First-principles data

Within transition-state theory on r2SCAN+rVV10, the reaction SiH3(NSi2H6) → SiH2(NSi2H6)* + H* on Cu (111), bare (0.88 nm² surface unit cell, gas-phase pressure of 10 Pa) (remark: this method missed its lab check on sticking probabilities; assumes that the H is carried off) is found to have a lg(r<sub>net</sub> / s⁻¹) per site, competing pathways excluded, T = 150 °C of 4.4, a lg(r<sub>net</sub> / s⁻¹) per site, competing pathways excluded, T = 250 °C of 4.3, a lg(r<sub>net</sub> / s⁻¹) per site, competing pathways excluded, T = 350 °C of 4.3 and a lg(r<sub>net</sub> / s⁻¹) per site, competing pathways excluded, T = 450 °C of 4.3.

Within transition-state theory on rev-vdW-DF2//r2SCAN+rVV10, the reaction Hf(NMe2)4 → Hf(NMe2)3* + NMe2* (Hf(NMe2)4 = tetrakis(dimethylamido)hafnium) at a full inhibitor layer of isopropanol (bound by iPrOH → C3H7O* + ½ H2; 3.8 per nm²), less one molecule per cell, on Ru (0001), bare (1.57 nm² surface unit cell, gas-phase pressure of 10 Pa) (remark: not checked against measurements; no saddle was found; the inhibitors move aside, over an unknown barrier; the product can fall back, so it assumes a further step that takes 1 s; the products lie above the transition state; with estimated vibrations) is found to have a lg(r<sub>net</sub> / s⁻¹) per site, competing pathways excluded, T = 150 °C of -24.4, a lg(r<sub>net</sub> / s⁻¹) per site, competing pathways excluded, T = 250 °C of -23.6 and a lg(r<sub>net</sub> / s⁻¹) per site, competing pathways excluded, T = 350 °C of -23.0.